At the DFT (PBEsol) level, P<sub>2</sub>Zr (space group Pnma) shows a formation energy of -1.10 eV/atom. According to DFT (PBE), B<sub>2</sub>Lu<sub>2</sub>Ni (space group P4/mbm) has a formation energy of -0.35 eV/atom. At the DFT (PBE) level, Co<sub>2</sub>Ge<sub>3</sub>Nd<sub>3</sub> (space group Cmcm) shows a formation energy of -0.62 eV/atom. According to DFT (PBEsol), Al<sub>2</sub>C<sub>3</sub>Hf<sub>5</sub> (space group R-3m) has a formation energy of -0.80 eV/atom. At the LAK level, Al<sub>2</sub>C<sub>4</sub>Ta<sub>3</sub>W<sub>3</sub> (space group P-3m1) (remark: doubtful: it includes the strain energy of another functional's geometry) shows a formation energy of -0.22 eV/atom. At the r2SCAN meta-GGA level, HfO<sub>6</sub>Pb<sub>2</sub>Ti (space group P4mm) (remark: doubtful: it includes the strain energy of another functional's geometry) shows a formation energy of -2.72 eV/atom. At the SevenNet-l3i5 (machine-learned potential) level, NaP<sub>2</sub>Sb (space group Fd-3m) shows a formation energy of 0.88 eV/atom. According to DFT (PBEsol), tetragonal BaO<sub>3</sub>Ti has a formation energy of -3.19 eV/atom. Measurements on it find a formation enthalpy of -1641 kJ/mol (tetragonal). According to PET-OMat-S (machine-learned potential), B32 InNa has a formation energy of -0.14 eV/atom. At the DFT (PBE) level, Si<sub>8</sub>W<sub>3</sub>Zr (space group Amm2) shows a formation energy of -0.12 eV/atom. According to SevenNet-l3i5 (machine-learned potential), Nb2Mo2S3Se5 (space group P3m1) (remark: doubtful: it includes the strain energy of another functional's geometry) has a formation energy of -0.77 eV/atom. At the DFT-LDA level, Ge<sub>3</sub>N<sub>8</sub>Si<sub>3</sub> (space group R3) (remark: doubtful: it includes the strain energy of another functional's geometry) shows a formation energy of -0.85 eV/atom.